MoPt4Ni3 in I4/mmm, at 4.5 GPa | GGA-PBEsol | density of states within about 0.2 eV of the Fermi level: 1.321 states/eV per atom
Au₅Pt₃ in Cmmm, #65 | r2SCAN-L (remark: doubtful) | density of states within about 0.2 eV of the Fermi level: 0.473 states/eV per atom